Simulation summary

| crystal | symmetry | case | method | result | experiment |
|---|---|---|---|---|---|
| NaMgAsO₄ | I4̄, tetragonal | - | DFT-HSE06 | lattice constant a 5.248 angstrom; unit-cell parameter c 7.806 angstrom; volumetric mass density 2.877 g cm⁻³; average nearest-neighbor distance 1.825 angstrom | - |
| MoPt2-type WPt₂ | - | -2.25% uniaxial strain parallel to [100] | DFT-r2SCAN | lattice constant a 2.709 angstrom; unit-cell parameter b 4.001 angstrom; unit-cell parameter c 8.307 angstrom; volumetric mass density 21.17 g cm⁻³; average nearest-neighbor distance 2.709 angstrom; distance from tungsten to the closest atom in its first coordination shell 2.709 angstrom | - |
| TiMo₃S₄Te₄ | P3m1, trigonal | - | r²SCAN+D3(BJ) | lattice constant a 3.382 angstrom; unit-cell parameter c 26.36 angstrom; volumetric mass density 6.197 g cm⁻³; average nearest-neighbor distance 2.546 angstrom; distance from sulfur to the closest atom in its first coordination shell 2.374 angstrom; longest S bond length in the first coordination shell 2.458 angstrom | - |
| Cs₃TaO₂S₂ | Imm2, orthorhombic | at a pressure of 0.5 GPa | DFT-r2SCAN | lattice constant a 6.815 angstrom; unit-cell parameter b 10.73 angstrom; unit-cell parameter c 7.236 angstrom; volumetric mass density 4.242 g cm⁻³; average nearest-neighbor distance 2.441 angstrom; distance from oxygen to the closest atom in its first coordination shell 1.804 angstrom | - |
| Mg₂YSi₂ | P4/mmm, tetragonal | biaxially strained by -1.6% in the (001) plane | DFT-r2SCAN | lattice constant a 4.106 angstrom; unit-cell parameter c 5.816 angstrom; volumetric mass density 3.280 g cm⁻³; average nearest-neighbor distance 2.619 angstrom; distance from yttrium to the closest atom in its first coordination shell 3.119 angstrom; longest Y bond length in the first coordination shell 3.119 angstrom | - |
| Sc6AlGaSi4 | C2/m | - | DFT-r2SCAN | lattice constant a 5.598 angstrom; unit-cell parameter b 14.32 angstrom; unit-cell parameter c 5.598 angstrom; volumetric mass density 3.546 g cm⁻³; average nearest-neighbor distance 2.733 angstrom; conventional unit cell angle β 92.50 degrees | - |
| Ag₂SiS₃ | Cc, monoclinic | - | DFT-PBEsol | lattice constant a 6.553 angstrom; unit-cell parameter b 12.05 angstrom; unit-cell parameter c 6.446 angstrom; volumetric mass density 4.603 g cm⁻³; average nearest-neighbor distance 2.235 angstrom; conventional unit cell angle β 105.3 degrees | Ag2SiS3 (monoclinic, P21/c): density 4.3988 g/cm³ (calculated from X-ray cell) |
| CdZn2O3 | Cmc21 | - | DFT-r2SCAN | lattice constant a 3.326 angstrom; unit-cell parameter b 17.75 angstrom; unit-cell parameter c 5.339 angstrom; volumetric mass density 6.137 g cm⁻³; average nearest-neighbor distance 1.998 angstrom | - |
| MgHfNi4 | F-43m | - | DFT-r2SCAN | lattice constant a 6.777 angstrom; volumetric mass density 9.339 g cm⁻³; average nearest-neighbor distance 2.525 angstrom | - |
| InGaZnO₄ | R3m, rhombohedral | biaxially strained by -3% in the (112̄0) plane | DFT-r2SCAN | lattice constant a 3.275 angstrom; unit-cell parameter c 25.03 angstrom; volumetric mass density 6.524 g cm⁻³; average nearest-neighbor distance 1.956 angstrom; distance from indium to the closest atom in its first coordination shell 2.141 angstrom; longest In bond length in the first coordination shell 2.203 angstrom | InGaZnO4 (R-3m): density 6.1 g/cm³ (single crystal, epitaxial film, X-ray reflectivity) |
| Ti2Au2C | R-3m | - | DFT-r2SCAN | lattice constant a 3.076 angstrom; unit-cell parameter c 26.89 angstrom; volumetric mass density 11.34 g cm⁻³; average nearest-neighbor distance 2.386 angstrom | - |
| Cs₂Al₂P₂S | C2/m, monoclinic | biaxially strained by +1% in the (001) plane | DFT-HSE06 | lattice constant a 13.26 angstrom; unit-cell parameter b 4.018 angstrom; unit-cell parameter c 8.741 angstrom; volumetric mass density 3.451 g cm⁻³; average nearest-neighbor distance 2.640 angstrom; distance from cesium to the closest atom in its first coordination shell 3.379 angstrom | - |
| alpha-cristobalite SiO2 | P41212 | - | DFT-r2SCAN | lattice constant a 4.982 angstrom; unit-cell parameter c 6.921 angstrom; volumetric mass density 2.323 g cm⁻³; average nearest-neighbor distance 1.612 angstrom | a = 4.972, c = 6.922 Å (α-cristobalite), density 2.3 g/cm³ (cristobalite, listed as specific gravity) |
| ordered Sn₀.₂₅Si₀.₂₅Ge₀.₅ | Pmm2, orthorhombic | - | DFT-r2SCAN | lattice constant a 4.114 angstrom; unit-cell parameter b 4.134 angstrom; unit-cell parameter c 5.858 angstrom; volumetric mass density 4.867 g cm⁻³; average nearest-neighbor distance 2.492 angstrom; distance from silicon to the closest atom in its first coordination shell 2.451 angstrom | - |
| Ga₄AlBN₆ | R3, rhombohedral | at a pressure of 4 GPa | DFT-HSE06 | lattice constant a 5.282 angstrom; unit-cell parameter c 14.84 angstrom; volumetric mass density 5.569 g cm⁻³; average nearest-neighbor distance 1.768 angstrom; distance from gallium to the closest atom in its first coordination shell 1.867 angstrom; longest Ga bond length in the first coordination shell 1.973 angstrom | - |
| SrVO2 | C2/m | - | DFT-PBEsol | lattice constant a 5.604 angstrom; unit-cell parameter b 3.313 angstrom; unit-cell parameter c 5.603 angstrom; volumetric mass density 5.796 g cm⁻³; average nearest-neighbor distance 2.230 angstrom; conventional unit cell angle β 110.0 degrees | - |
| Ga2InAsSb2 | Imm2 | +3% uniaxial strain along [001] | DFT-r2SCAN | lattice constant a 4.280 angstrom; unit-cell parameter b 4.302 angstrom; unit-cell parameter c 18.95 angstrom; volumetric mass density 5.451 g cm⁻³; average nearest-neighbor distance 2.621 angstrom; distance from indium to the closest atom in its first coordination shell 2.668 angstrom | - |
| ScCuSe2 | C2/m | - | DFT-HSE06 | lattice constant a 14.46 angstrom; unit-cell parameter b 3.905 angstrom; unit-cell parameter c 6.730 angstrom; volumetric mass density 5.252 g cm⁻³; average nearest-neighbor distance 2.502 angstrom; conventional unit cell angle β 117.5 degrees | ScCuSe2 (trigonal, P-3): density 5.39 g/cm³ (X-ray) |
| K₂Ti₂O₅ | C2/m, monoclinic | - | DFT-r2SCAN | lattice constant a 11.37 angstrom; unit-cell parameter b 3.783 angstrom; unit-cell parameter c 6.617 angstrom; volumetric mass density 3.008 g cm⁻³; average nearest-neighbor distance 2.009 angstrom; conventional unit cell angle β 99.79 degrees | - |
| AgAlSnS₄ | I4̄, tetragonal | - | DFT-HSE06 | lattice constant a 5.822 angstrom; unit-cell parameter c 10.11 angstrom; volumetric mass density 3.699 g cm⁻³; average nearest-neighbor distance 2.326 angstrom | - |
| CuInSiS₄ | I4̄, tetragonal | - | DFT-r2SCAN | lattice constant a 5.596 angstrom; unit-cell parameter c 9.745 angstrom; volumetric mass density 3.642 g cm⁻³; average nearest-neighbor distance 2.209 angstrom | - |
| Ga₂Al₃P₃As₂ | Imm2, orthorhombic | - | DFT-r2SCAN | lattice constant a 3.924 angstrom; unit-cell parameter b 19.62 angstrom; unit-cell parameter c 5.548 angstrom; volumetric mass density 3.603 g cm⁻³; average nearest-neighbor distance 2.383 angstrom; distance from aluminum to the closest atom in its first coordination shell 2.374 angstrom | - |
| Sr₂Zn₃ | P3̄m1, trigonal | - | DFT-r2SCAN | lattice constant a 4.333 angstrom; unit-cell parameter c 9.140 angstrom; volumetric mass density 4.149 g cm⁻³; average nearest-neighbor distance 2.832 angstrom | - |
| ZrCo2P2 | P-3m1 | +3% uniaxial strain along [11-20] | DFT-r2SCAN | lattice constant a 3.647 angstrom; unit-cell parameter c 5.995 angstrom; volumetric mass density 6.396 g cm⁻³; average nearest-neighbor distance 2.272 angstrom; distance from cobalt to the closest atom in its first coordination shell 2.175 angstrom; longest Co bond length in the first coordination shell 2.198 angstrom | - |